Calculated properties

| formula | case | theory | remark | result |
|---|---|---|---|---|
| (100)-oriented Si slab with a 2×1 reconstruction and every dimer atom singly terminated by H | one impact of a neutral 50 eV Ar atom, incident at 55° from the normal, on a line that passes 1.07 Å from H 1.4 Å above the top and 1.85 Å from Si at the top, slab at 0 K, depths below the host's highest atom, negative above it | r²SCAN molecular dynamics | one trajectory, not a mean | kinetic energy of the projectile (at 27.7 fs) 39.96 eV; kinetic energy of the projectile (at 32.4 fs) 34.92 eV; kinetic energy of the projectile (at 41 fs) 17.41 eV; kinetic energy of the projectile (at 53.2 fs) 10.14 eV; kinetic energy of the projectile (at 96.1 fs) 5.03 eV; kinetic energy of the projectile (at 134.6 fs) 4.58 eV |
| monolayer of WS2 | one impact of a neutral 25 eV Ar atom, incident along the normal, on a line that passes 1.08 Å from S at the top and 1.12 Å from W 1.6 Å below the top, slab at 0 K, depths below the host's highest atom, negative above it | r²SCAN molecular dynamics | one trajectory, not a mean | kinetic energy of the projectile (at 1.2 fs) 25.02 eV; kinetic energy of the projectile (at 7.1 fs) 24.92 eV; kinetic energy of the projectile (at 13 fs) 24.06 eV; kinetic energy of the projectile (at 19.2 fs) 20.17 eV; kinetic energy of the projectile (at 26.5 fs) 11.52 eV; kinetic energy of the projectile (at 39.2 fs) 3.14 eV |
| amorphous SiO2 with 2.1 OSiMe3 and 2.1 OH per nm² | one impact of a neutral 50 eV Ar atom, incident along the normal, aimed at a point 0.1 Å from the highest Si atom, on a line that passes 1.55 Å from H 1.8 Å above the top and 1.67 Å from H 1.9 Å above the top, slab at 0 K, depths below the host's highest atom, negative above it | r²SCAN molecular dynamics | the total energy wasn't well conserved; one trajectory, not a mean; a learned potential made the glass | kinetic energy of the projectile (at 0.8 fs) 50.00 eV; kinetic energy of the projectile (at 5 fs) 49.85 eV; kinetic energy of the projectile (at 9.2 fs) 48.94 eV; kinetic energy of the projectile (at 13.4 fs) 45.85 eV; kinetic energy of the projectile (at 17.8 fs) 38.31 eV; kinetic energy of the projectile (at 23.5 fs) 9.38 eV |
| bare Cu(111) | one impact of a neutral 5 eV F atom, incident along the normal, on a line that passes 0.71 Å from Cu at the top and 1.90 Å from Cu at the top, slab at 0 K, at the moment of the greatest force on the projectile | r²SCAN molecular dynamics | the total energy wasn't well conserved; one trajectory, not a mean | kinetic energy of the projectile 2.41 eV |
| clean β-Si₃N₄ (0001) surface after reconstruction | one impact of a neutral 75 eV Ar atom, incident along the normal, aimed at a point 0.1 Å from the highest Si atom, on a line that passes 0.10 Å from Si 0.6 Å below the top and 1.66 Å from N at the top, slab at 0 K, depths below the host's highest atom, negative above it | r²SCAN molecular dynamics | one trajectory, not a mean | kinetic energy of the projectile (at 0.7 fs) 75.02 eV; kinetic energy of the projectile (at 4.1 fs) 74.94 eV; kinetic energy of the projectile (at 7.5 fs) 74.17 eV; kinetic energy of the projectile (at 11 fs) 69.97 eV; kinetic energy of the projectile (at 14.7 fs) 39.12 eV; kinetic energy of the projectile (at 15.7 fs) 24.77 eV |
| fluorinated monoclinic HfO2(-111), with 18.3 F per nm², after adding 6.1 HF per nm² | one impact of a neutral 25 eV Ar atom, incident along the normal, on a line that passes 1.12 Å from H 2.2 Å below the top and 0.58 Å from O 2.9 Å below the top, slab at 0 K, depths below the host's highest atom, negative above it | r²SCAN molecular dynamics | the total energy wasn't well conserved; one trajectory, not a mean | kinetic energy of the projectile (at 36.7 fs) 24.04 eV; kinetic energy of the projectile (at 42.7 fs) 20.20 eV; kinetic energy of the projectile (at 48.3 fs) 11.90 eV; kinetic energy of the projectile (at 81.4 fs) 3.75 eV; kinetic energy of the projectile (at 158.7 fs) 1.09 eV; kinetic energy of the projectile (at 224.4 fs) 1.75 eV |
| clean TiN(100) | one impact of a neutral 50 eV Ar atom, incident at 75° from the normal, on a line that passes 1.63 Å from N at the top and 1.45 Å from Ti 0.2 Å below the top, slab at 0 K, depths below the host's highest atom, negative above it | r²SCAN molecular dynamics | one trajectory, not a mean | kinetic energy of the projectile (at 152 fs) 45.46 eV |
| free monolayer of h-BN | one impact of a neutral 25 eV H atom, incident along the normal, on a line that passes 0.71 Å from B at the top and 0.73 Å from N at the top, slab at 0 K, depths below the host's highest atom, negative above it | r²SCAN molecular dynamics | one trajectory, not a mean | kinetic energy of the projectile (at 0.1 fs) 25.04 eV; kinetic energy of the projectile (at 1 fs) 24.98 eV; kinetic energy of the projectile (at 2 fs) 24.52 eV; kinetic energy of the projectile (at 2.9 fs) 22.60 eV; kinetic energy of the projectile (at 3.8 fs) 14.31 eV; kinetic energy of the projectile (at 3.9 fs) 12.42 eV |